Simulation summary

1. ScTaInC (#187), neutral V_Ta defect, 32 atoms per supercell: DFT-PBEsol mean radial shift ⟨Δr⟩ of the defect's first neighbours (negative if inward) 0.077 Å, maximum host-atom displacement Δr_max 0.098 Å
2. Rb3Cr2Cl9 (#194), neutral V_Cl defect (5-fold site), 28 atoms per supercell: DFT-PBEsol mean radial shift ⟨Δr⟩ of the defect's first neighbours (negative if inward) 0.084 Å, maximum host-atom displacement Δr_max 0.297 Å
3. ordered AlP0.2As0.8 (#8), neutral V_As defect (site 1 of 4), 30 atoms per supercell: DFT-PBE mean radial shift ⟨Δr⟩ of the defect's first neighbours (negative if inward) -0.274 Å, maximum host-atom displacement Δr_max 0.367 Å
4. HfNCl (#166), neutral V_Hf defect, +1.6% biaxial strain in the (0001) plane of the ordered structure, 24-atom supercell: PBE+D3(BJ) mean radial shift ⟨Δr⟩ of the defect's first neighbours (negative if inward) 0.148 Å, maximum host-atom displacement Δr_max 0.178 Å
5. GeSi2N4 (#6), neutral V_N defect (site 5 of 8), 28 atoms per supercell: DFT-PBE mean radial shift ⟨Δr⟩ of the defect's first neighbours (negative if inward) -0.057 Å, maximum host-atom displacement Δr_max 0.124 Å
6. PbGe3 (P-4m2), neutral Ge vacancy (next to 4 Ge), 32-atom cell: DFT-PBE mean radial shift ⟨Δr⟩ of the defect's first neighbours (negative if inward) -0.582 Å, maximum host-atom displacement Δr_max 0.627 Å
7. ordered Zr0.25Ti0.75Si0.75Ge0.25 (#6), neutral V_Si defect (site 2 of 3), 32 atoms per supercell: DFT-PBE mean radial shift ⟨Δr⟩ of the defect's first neighbours (negative if inward) -0.017 Å, maximum host-atom displacement Δr_max 0.142 Å
8. AuMn (#221), neutral V_Mn defect, 32 atoms per supercell: DFT-PBEsol mean radial shift ⟨Δr⟩ of the defect's first neighbours (negative if inward) -0.109 Å, maximum host-atom displacement Δr_max 0.109 Å